DFT results

According to the study of a defect in HSE06 (on r²SCAN+rVV10's structures), a H interstitial defect (Hᵢ) in LiYTe₂ (P3m1) has a defect's donor level by HSE06, below the conduction-band bottom of 1.10 eV, a defect's acceptor level by HSE06, above the valence-band top of 0.92 eV and a defect's deepest level by HSE06, from the nearer band edge of 0.92 eV. At the r²SCAN+rVV10 level, MgSnCl₆ (R-3) shows a volume of 23.1 Å³/atom. At the VASP (PBEsol) level, GaSb–AlSb alloy (40% AlSb) doped with Zn to 10^18.9 cm⁻³, grown at 440 °C, anion share 0.5 and a hydrogen partial pressure of 10^−3 bar, with a post-growth anneal at 350 °C shows a log10 of the holes per cm³ of 18.90, a log10 of the compensating charge per cm³ of 12.09, a log10 of the solubility per cm³ of 20.36 and a supersaturation of -0.438 eV. At the DFT code (PBEsol) level, MoS2: monolayer MoS2 with 1 Ni and 3 O added, structure 7e9cc3 shows an energy from the start of -0.33 eV. According to vdW-DF3-opt2, CsSb4O6I (P6/mmm) has an energy of formation of -1.42 eV/atom. According to DFT-r2SCAN, DyIrSn (P-62m) has a density of 12.50 g/cm³, an energy above competing phases of -97 meV/atom and a states at Fermi level of 0.73 per eV per atom. According to HSE06+D3, nadorite (PbSbO₂Cl) has an energy of formation of -1.35 eV/atom. At the r²SCAN+D4 level, Lu₂HfO₄I₂ (P-3m1) shows a density of 8.53 g/cm³. At the DFT-r2SCAN level, Mn7Al10Bi2 (P4/nmm) (remark: the magnetic order is undecided) shows a largest atomic moment of 3.18 μB, a magnetisation of 0.00 T, a size of the spin polarisation at Fermi level of 0.0 % and a lead of parallel spins over the best other order of -44.2 meV per magnetic atom. At the r²SCAN+rVV10 level, the (010) surface plane of CuAlSeS (Pmc2₁) shows a semilocal ionisation energy of 4.98 eV and a semilocal electron affinity of 3.36 eV. At the r²SCAN+rVV10 level, Sr2SCl2 (P-3m1) shows a depth of the self-trapped hole's level of 1.79 eV, a hole self-trapping energy of 0.76 eV and a hole hopping barrier of 0.32 eV. According to r²SCAN+rVV10, HgBe₂F₆ (C2/c) has a holes' distance to the next band at their edge of 0.08 eV, an electrons' least distance to the next band, among the states near their edge of 1.20 eV, a holes' least distance to the next band, among the states near their edge of 0.00 eV, a distance from the electrons' edge to the other spin's of 0.00 eV and a distance from the holes' edge to the other spin's of 0.00 eV.